| crystal | case | method | remark | ΔSBH for electrons (positive = increase in effective work function) [eV] |
|---|---|---|---|---|
| Ti vacancy in a stack of monoclinic HfO2(010) between TiN(001) electrodes with 3.7 more O per nm² | at a depth of 4.2 Å into the electrode from interface 1, bonded to 6 N, 9.4×10¹³ cm⁻² | PBEsol | one site in one model; only its sign was checked against measurements | -0.01 |
| Y on Hf's site in a stack of orthorhombic Hf0.5Zr0.5O2 between TiN(111) electrodes with 5.6 more O per nm² | 2.9 Å from the electrode's outer plane at interface 1, at a site bonded to 7 O, 6.3×10¹³ per cm² | HSE06 | one site in one model; run without spin; only its sign was checked against measurements | 0.15 |